First-principles data

## Rb3Sb2Br9 (P-3m1), electrons
r2SCAN+SOC results
(PF/τ)_max (300 K): 11 ×10¹⁰ W/(m K² s)
(PF/τ)_max (600 K): 20 ×10¹⁰ W/(m K² s)
(PF/τ)_max (900 K): 25 ×10¹⁰ W/(m K² s)

## hexagonal diamond elemental silicon (P6$_3$/mmc), mobile holes (h⁺)
r2SCAN+SOC results
remark: The undoped crystal's own electrons and holes change the coefficient by 10 μV/K or more up to 10¹⁸ per cm³ at 600 K and up to 10¹⁹ at 900 K, and the second set's often at heavier doping and lower temperature too. Those values, of which some even have their sign reversed, hang on the gap, and on giving electrons and holes the same relaxation time. r2SCAN usually makes a gap too narrow. HSE06 gives these bands a gap of 0.95 eV
(PF/τ)_max (300 K): 5.3 ×10¹⁰ W/(m K² s)
(PF/τ)_max (600 K): 15 ×10¹⁰ W/(m K² s)
(PF/τ)_max (900 K): 29 ×10¹⁰ W/(m K² s)

## Ag$_2$Zn$_3$F$_8$ (C2/m), mobile holes (h⁺)
HSE06+SOC results
remark: The holes are so heavy that they may hop rather than move in bands, which the calculation assumes
(PF/τ)_max (300 K): 15 ×10¹⁰ W/(m K² s)
(PF/τ)_max (600 K): 16 ×10¹⁰ W/(m K² s)
(PF/τ)_max (900 K): 14 ×10¹⁰ W/(m K² s)

## β-BaZr(PO$_4$)$_2$, mobile holes (h⁺)
HSE06+SOC results
remark: The holes are so heavy that they may hop rather than move in bands, which the calculation assumes
(PF/τ)_max (300 K): 18 ×10¹⁰ W/(m K² s)
(PF/τ)_max (600 K): 22 ×10¹⁰ W/(m K² s)
(PF/τ)_max (900 K): 25 ×10¹⁰ W/(m K² s)